formula  case  functional  remark  result
[TaO(C2H4NO2)2(OH)(H2O)] = [TaO(C2H4NO2)2(OH)2]⁻ + H⁺ in aqueous solution  ligand, in any protonation state: glycinate  ωB97M-V/SMD//B3LYP-D4 with 12 explicit outer waters  this method missed its lab check; the method's mean absolute error on like measurements is 1.6 log units  acid dissociation exponent at 25 °C 5.0; standard Gibbs free energy of reaction at 25 °C 28.3 kJ/mol
the aqueous equilibrium [B(C6H6O7)(OH)(H2O)] ⇌ [B(C6H5O7)(OH)]⁻ + H2O + H⁺  ligand, in any protonation state: citrate  ωB97M-V/C-PCM//B3LYP-D4 with no outer waters and a literature proton hydration energy  the same calculation in ωB97M-V/SMD missed its lab check  acid dissociation exponent at 25 °C -7.2
the aqueous equilibrium [Pt(C2HO4)(H2O)3]⁺ ⇌ [Pt(C2O4)(H2O)2] + H2O + H⁺  ligand, in any protonation state: oxalate  ωB97M-V/C-PCM//B3LYP-D4 with no outer waters and a literature proton hydration energy  the same calculation in ωB97M-V/SMD missed its lab check  acid dissociation exponent at 25 °C -10.5
aqueous-phase conversion of [Cd(CH2N5)(H2O)5]⁺ to [Cd(CH2N5)(OH)(H2O)4] with release of H⁺  ligand, in any protonation state: 5-aminotetrazolate  ωB97M-V/SMD//B3LYP-D4 with 12 explicit outer waters  this method missed its lab check; the method's mean absolute error on like measurements is 1.6 log units  acid dissociation exponent at 25 °C 9.4; standard Gibbs free energy of reaction at 25 °C 53.4 kJ/mol